DFT results

- LuNi₄In in F-43m: PBE density 10.14 g/cm³, energy above competing phases -43 meV/atom, cohesive energy 4.65 eV/atom, states at Fermi level 0.85 per eV per atom
- Cs3Co3FeO8 in P2: r2SCAN+U density 4.40 g/cm³
- TaNbI8 in Cc: r2SCAN+D4 density 5.75 g/cm³, energy above competing phases 19 meV/atom
- P₄N₄Cl₈ in P-4: r2SCAN+D4 density 1.87 g/cm³, energy above competing phases 20 meV/atom [measured: P4N4Cl8 (phase not stated): density = 1.98 g/cm³ (orthorhombic)]
- cubic perovskite CsCdBr₃: r2SCAN density 4.73 g/cm³, energy above competing phases 21 meV/atom, cohesive energy 2.63 eV/atom [measured: CsCdBr3 (hexagonal, P63/mmc): density = 4.77 g/cm³]
- Zr2PTe2 in R-3m: r2SCAN density 5.97 g/cm³, energy above competing phases -19 meV/atom, cohesive energy 5.14 eV/atom, states at Fermi level 0.33 per eV per atom
- 3R-WS₂: rev-vdW-DF2 density 7.62 g/cm³, energy above competing phases -892 meV/atom [measured: density = 7.73 g/cm³ (3R)]
- Rb₃BO₃ in Cmcm, nonmagnetic calculation: PBE density 3.20 g/cm³, cohesive energy 4.43 eV/atom
- cubic CsPbF₃: r2SCAN density 5.84 g/cm³, energy above competing phases 12 meV/atom, cohesive energy 3.92 eV/atom [measured: density = 6 g/cm³]
- Cs₆Po₂BrCl in P4mm: r2SCAN+rVV10 density 4.31 g/cm³, cohesive energy 2.76 eV/atom
- SmZn₉ in P6/mmm: r2SCAN+rVV10 density 7.77 g/cm³, energy above competing phases 158 meV/atom, states at Fermi level 0.36 per eV per atom
- Ti₂MnFeCo₄ in R-3m: r2SCAN density 7.37 g/cm³, energy above competing phases 3 meV/atom, cohesive energy 4.87 eV/atom, states at Fermi level 0.36 per eV per atom
- Hf2SnO6 in P21/c: r2SCAN density 9.04 g/cm³, cohesive energy 6.77 eV/atom
- La2SbO2 in I4/mmm: HSE06 density 6.25 g/cm³, energy above competing phases 27 meV/atom
- Gd₄TeSeS₄ in P2/m: r2SCAN+D3 density 6.20 g/cm³, energy above competing phases 39 meV/atom
- Cs₅K₂Pb₈ in R-3m: r2SCAN density 5.63 g/cm³, energy above competing phases 45 meV/atom, cohesive energy 2.18 eV/atom, states at Fermi level 0.43 per eV per atom
- PbTiO₃ in R-3: r2SCAN+rVV10 density 6.62 g/cm³, cohesive energy 5.87 eV/atom [measured: PbTiO3 (P4mm): density = 7.9 g/cm³ (single crystal)]
- Sn3Ir2Te3 in R-3: PBE density 8.73 g/cm³, energy above competing phases 34 meV/atom, cohesive energy 4.29 eV/atom, states at Fermi level 0.00 per eV per atom
- Pd₄In in I4/m: r2SCAN density 11.40 g/cm³, energy above competing phases -17 meV/atom, cohesive energy 4.17 eV/atom, states at Fermi level 0.40 per eV per atom
- LiTl₃F₆ in R-3m: r2SCAN density 7.62 g/cm³, energy above competing phases 25 meV/atom, cohesive energy 3.53 eV/atom
- LiCoCuSi in F-43m: r2SCAN density 5.96 g/cm³, cohesive energy 3.93 eV/atom, states at Fermi level 0.327 per eV per atom
- Bi₂Ni₃Mn₂O₁₂ in R-3: r2SCAN density 7.51 g/cm³, energy above competing phases 147 meV/atom, cohesive energy 4.39 eV/atom
- Ni₂Ga₂O₅ in C2/m: r2SCAN density 6.27 g/cm³, energy above competing phases 39 meV/atom, cohesive energy 4.91 eV/atom
- Ba₂SrMoO₆ in P2₁/c: PBEsol density 5.96 g/cm³